| formula | system | method | remark | result |
|---|---|---|---|---|
| F segregated to the coincidence interface between W(001) and TiN(001) | 0.80 nm² of interface per solute atom, surface cell ratio 8:9, relative rotation 45°, residual TiN strain -0.2% / -0.2% | r²SCAN | not checked against measurements; an idealized interface, with no sites tried inside the TiN | E<sub>seg</sub>^FS, solute from a bulk substitutional site in W to the TiN fracture surface (negative = binding) -6.79 eV |
| F-doped Σ9 (114)[1-10] symmetric tilt grain boundary in bcc W | solute concentration at the boundary of 1 atom/0.85 nm² | r²SCAN | not checked against measurements | ΔE<sub>seg</sub>,FS from substitutional bulk W, minimum-energy site on either fracture surface, negative if bound -7.30 eV |